{"formula": "chlorine-terminated silicon (100) in the 2×1 reconstruction (one Cl at each end of every dimer)", "case": "recoil ejection of SiCl from the surface, kick 50° from the outward normal at a random open azimuth to the whole SiCl group, which has 3 Si-Si bonds to the surface and whose Si lies 1.94 Å below the highest atom, 1.18 nm² cell at 0 K", "xc": "r²SCAN", "average Si-Si bond length to the surface before the kick [Å]": 2.38, "Si-Cl interatomic distance within the group, before the kick [Å]": 2.06, "net charge of the group from Bader analysis before the impulse [e]": -0.06}